First-principles data

[rMS-RPBEl] TiTa2NbC4 (P4/mmm), neutral antisite Ti on the Ta sublattice, 32-atom supercell, elemental reference states (remark: doubtful: it includes the strain energy of another functional's geometry): defect formation energy = -0.72 eV
[GGA-PBEsol] KNaPdS2 (Cmc21): energy of formation = -0.91 eV/atom
[N12-SX] SrPdPt2O6 (Cmmm): calculated widest gap near the Fermi level = 1.706 eV, calculated gap between filled and empty levels = 1.706 eV
[r²SCAN] rock-salt CdO, W-on-Cd substitution, 1 of 16 replaced: substitution energy = 1.07 eV
[HSE] chalcopyrite CuGaSe2 (I-42d), (110) surface, 4.0 Å film: calculated smallest direct gap = 3.072 eV; vs measured: bulk CuGaSe2 (I-42d): band gap 1.69 eV (single crystal, listed with 7.7 K photoluminescence data)
[HSE] Y3Co (Pnma), (001) surface, thickness t = 6.2 Å: work function = 3.15 eV
[HSE] PdAg (P-6m2), neutral N interstitial, 36-atom cell: density of states within about 0.4 eV of the Fermi level = 0.311 states/eV per atom
[HSE] Nb4InC2Se (P-6m2), (11-20) surface, thickness t = 6.5 Å: density of states within about 0.2 eV of the Fermi level = 0.493 states/eV per atom